Crystal; Space group; System; Functional; Remark; Result
WMoTe4; Pmma; sheet, 1 layer; LDA; doubtful: it includes the strain energy of another functional's geometry; energy of formation -0.14 eV per atom
cubic ordered Cs0.25K0.75F; Pm-3m; -; r²SCAN; -; "density 3.151 g/cm³; mean distance to the nearest neighbour 2.780 Å; mean distance from Cs to its 6 nearest neighbours 2.780 Å; mean distance from K to its 6 nearest neighbours 2.780 Å"
monoclinic GeCO4; Cc; -; PBE; -; volume 12.6 Å³ per atom
Sn3SiGeC3; P3m1; sheet, 1 layer; rev-vdW-DF2; doubtful; work function 4.25 eV
WC-type niobium nitride (11-20) surface; -; thickness t = 7.3 Å; PBE+SOC; doubtful: it includes the strain energy of another functional's geometry; surface energy 3.02 J/m²
argutite (germanium dioxide); -; (100) surface, thickness t = 8.9 Å; RPBE; -; electron affinity 6.44 eV
monoclinic SnSi5; P21/m; -; optB88-vdW; -; theoretical band gap 0.30 eV
monoclinic ZnCd2SSe2 (010) surface; Cm; thickness t = 6.3 Å; HSE06@PBE; -; ionization potential 6.41 eV
trigonal AlGa3P3As; P3m1; -; r²SCAN; -; "lattice constant a 3.884 Å; lattice constant c 12.80 Å"
NiAs-type vanadium phosphide (10-10) surface; -; thickness t = 5.3 Å; WC; -; density of states within about 0.2 eV of the Fermi level 0.964 states/eV per atom
monoclinic NbTiSiGe (010) surface; Cm; thickness t = 3.6 Å; r²SCAN; -; surface energy 1.68 J/m²
tetragonal LiBGeO4 (100) surface; I-4; thickness t = 4.5 Å; HSE06; -; electron affinity 4.55 eV